Computed values

r2SCAN meta-GGA gives MgIrPtB (space group Amm2) an electrons per atom (filled shells, Ir 5d) of 8.0, a band centre from the Fermi level (filled shells, Ir 5d) of -3.70 eV, an electrons per atom (filled shells, Pt 5d) of 9.0, a band centre from the Fermi level (filled shells, Pt 5d) of -3.54 eV, an electrons per atom (filled shells, B 2p) of 2.5 and a band centre from the Fermi level (filled shells, B 2p) of -5.18 eV.
r2SCAN meta-GGA gives Al3AgMg3Ge2 (space group P-62m, #189) an electrons per atom (filled shells, Ag 4d) of 9.7, a band centre from the Fermi level (filled shells, Ag 4d) of -6.52 eV, an electrons per atom (filled shells, Al 3p) of 2.6, a band centre from the Fermi level (filled shells, Al 3p) of -4.16 eV, an electrons per atom (filled shells, Ge 4s) of 1.4 and a band centre from the Fermi level (filled shells, Ge 4s) of -9.08 eV.
r2SCAN meta-GGA predicts that BaPd2Zn5 (space group Immm) has an electrons per atom (filled shells, Ba 5p) of 6.0, a band centre from the Fermi level (filled shells, Ba 5p) of -13.51 eV, an electrons per atom (filled shells, Pd 4d) of 9.6, a band centre from the Fermi level (filled shells, Pd 4d) of -3.31 eV, an electrons per atom (filled shells, Zn 3d) of 10 and a band centre from the Fermi level (filled shells, Zn 3d) of -7.32 eV.
r2SCAN meta-GGA gives disodium metasilicate (Na2SiO3) (space group Cmc2_1, #36) an electrons per atom (filled shells, Si 3p) of 0.9, a band centre from the valence band top (filled shells, Si 3p) of -3.84 eV, an electrons per atom (filled shells, O 2p) of 5.2 and a band centre from the valence band top (filled shells, O 2p) of -2.09 eV.